{"compound": "Cu substituting for Al at the coincidence interface of RuAl(110) with N-terminated TiN(111)", "system": "most favorable segregation site, 1 solute per 1.64 nm², supercell with 13:21 surface cells, rotation angle 11.3°, in-plane strains in TiN of 1.7% and -1.2%", "method": "r2SCAN", "remark": "an idealized interface, with no sites tried inside the TiN", "shortest Cu-N distance from the solute [angstrom]": 1.87, "shortest Cu-Ru distance from the solute [angstrom]": 2.54, "QTAIM charge of the Cu solute [e]": 0.27, "Hirshfeld-projected local moment on the Cu impurity atom [μ_B]": 0.00, "V_Voronoi of the Cu solute [Å³]": 12.6}